compound & symmetry & case & theory & remark & result \\
\hline
diamond cubic silicon & - & pair made of a substitutional Zn atom and a substitutional In atom (Zn$_{\mathrm{Si}}$–In$_{\mathrm{Si}}$), charge 0, spin 1/2, about Cs symmetry, nucleus: Si with 4 Si at 2.36 to 2.37 Å, 3.82 Å from the atom with the most spin, mean of 2 alike & DD-PBE0 on HSE06 geometries & the cell is far too small for this state & net unpaired spin inside the atomic Voronoi polyhedron 0.015 electrons \\
monoclinic HfO2 & P21/c & Sn on Hf's site, charge -1, spin 1/2, about C1 symmetry, nucleus: Sn with 6 O at 2.06 to 2.37 Å, part of the defect and with the most spin & DD-PBE0 on HSE06 geometries & this charge is never the stable one & net unpaired spin inside the atomic Voronoi polyhedron 0.407 electrons \\
HfSiO4 & I41/amd & B on Si's site, charge +1, spin 1, about C2v symmetry, nucleus: Si with 4 O at 1.62 to 1.63 Å, 3.53 Å from the atom with the most spin, mean of 2 alike & DD-PBE0 on HSE06 geometries & a lower, rearranged state exists & net unpaired spin inside the atomic Voronoi polyhedron -0.001 electrons \\
beta-silicon carbide & - & Cl dopant on a C site (Cl$_{\mathrm{C}}$), 3C polytype, charge +2, spin 1/2, about Td symmetry, nucleus: Si with 4 C at 1.87 to 1.90 Å, 3.13 Å from the atom with the most spin, mean of 12 alike & PBEsol on HSE06 geometries & the cell is far too small for this state & net unpaired spin inside the atomic Voronoi polyhedron 0.010 electrons \\
zinc-blende SiGe & F-43m & interstitial Fe, an ordered alloy, charge 0, spin 1, about Td symmetry, nucleus: Si with 4 Ge at 2.40 Å, 9.9 Å from the atom with the most spin, mean of 12 alike & PBEsol on HSE06 geometries & - & net unpaired spin inside the atomic Voronoi polyhedron 0.000 electrons \\
beta-silicon nitride & P6$_{3}$/m, No. 176 & pair made of a C dopant on a N site and an Al dopant on a Si site (C$_{\mathrm{N}}$–Al$_{\mathrm{Si}}$), charge +1, spin 1/2, on the N site with 3 Si at a mean 1.73 Å, about C1 symmetry, nucleus: Si with 4 N at 1.70 to 1.90 Å, 2.72 Å from the atom with the most spin & PBEsol on HSE06 geometries & - & net unpaired spin inside the atomic Voronoi polyhedron 0.009 electrons \\
quartz (silica) & P3$_{2}$21, No. 154 & pair made of H at an interstitial site and F at an interstitial site (H$_{\mathrm{i}}$–F$_{\mathrm{i}}$), charge +1, spin 1/2, about C1 symmetry, nucleus: Si with 4 O at 1.59 to 1.69 Å, 1.69 Å from the atom with the most spin & hybrid DFT (HSE06) & HSE06, which gave the structure, may spread the hole too far & net unpaired spin inside the atomic Voronoi polyhedron -0.008 electrons; spin-up minus spin-down s occupation in the atom's PAW sphere -0.003 electrons; PAW-sphere p spin population of the atom -0.009 electrons; atomic d spin population ρ$_{d}$ (PAW sphere) -0.001 electrons \\
Si2N2O & Cmc21 & C on N's site next to a vacancy of O, charge +2, spin 1/2, about C1 symmetry, nucleus: Si with 1 O at 1.62 Å and 3 N at 1.71 to 1.74 Å, 4.46 Å from the atom with the most spin & r²SCAN on HSE06 geometries & - & net unpaired spin inside the atomic Voronoi polyhedron 0.004 electrons \\
HfZrO$_{4}$ (HZO) & Pc, No. 7 & N dopant on an O site (N$_{\mathrm{O}}$), polar orthorhombic phase, Hf and Zr in alternate (001) planes, charge 0, spin 1/2, on the O site with 2 Hf and 1 Zr at a mean 2.11 Å, about C1 symmetry, nucleus: Hf with 6 O at 2.04 to 2.24 Å and 1 N at 2.18 Å, 2.18 Å from the atom with the most spin & DD-PBE0 on HSE06 geometries & this charge is never the stable one & net unpaired spin inside the atomic Voronoi polyhedron -0.005 electrons \\
monoclinic zirconia & P2$_{1}$/c, No. 14 & H at an interstitial site (H$_{\mathrm{i}}$), charge 0, spin 1/2, about C1 symmetry, nucleus: Zr with 7 O at 2.08 to 2.26 Å, 3.24 Å from the atom with the most spin & DD-PBE0 on HSE06 geometries & this charge is never the stable one & net unpaired spin inside the atomic Voronoi polyhedron 0.150 electrons \\
zinc-blende GaAs & F-43m & vacancy of Ga next to interstitial H, charge -1, spin 1/2, about Cs symmetry, nucleus: Ga with 4 As at 2.43 to 2.48 Å, 2.43 Å from the atom with the most spin, mean of 2 alike & hybrid DFT (HSE06) & probably depends on the cell's size & net unpaired spin inside the atomic Voronoi polyhedron 0.007 electrons; spin-up minus spin-down s occupation in the atom's PAW sphere -0.002 electrons; PAW-sphere p spin population of the atom 0.001 electrons; atomic d spin population ρ$_{d}$ (PAW sphere) 0.004 electrons \\
wurtzite zinc oxide & P6$_{3}$mc, No. 186 & pair made of a missing Zn atom and an In dopant on a Zn site (v$_{\mathrm{Zn}}$–In$_{\mathrm{Zn}}$), charge +1, spin 1, about Cs symmetry, nucleus: In with 4 O at 1.99 to 2.14 Å, part of the defect, 4.57 Å from the atom with the most spin & PBEsol on HSE06 geometries & - & net unpaired spin inside the atomic Voronoi polyhedron 0.000 electrons \\
zinc-blende gallium phosphide & F-43m, No. 216 & pair made of a missing P atom and a missing Ga atom (v$_{\mathrm{P}}$–v$_{\mathrm{Ga}}$), charge -1, spin 1/2, about Cs symmetry, nucleus: Ga with 4 P at 2.36 to 2.39 Å, 6.78 Å from the atom with the most spin & hybrid DFT (HSE06) & this charge is never the stable one & net unpaired spin inside the atomic Voronoi polyhedron 0.006 electrons; spin-up minus spin-down s occupation in the atom's PAW sphere 0.001 electrons; PAW-sphere p spin population of the atom 0.003 electrons; atomic d spin population ρ$_{d}$ (PAW sphere) 0.002 electrons \\
wurtzite AlN & P63mc & Al on N's site, charge 0, spin 1, about C3v symmetry, nucleus: N with 4 Al at 1.87 to 1.92 Å, 3.17 Å from the atom with the most spin, mean of 6 alike & r²SCAN on HSE06 geometries & - & net unpaired spin inside the atomic Voronoi polyhedron 0.064 electrons \\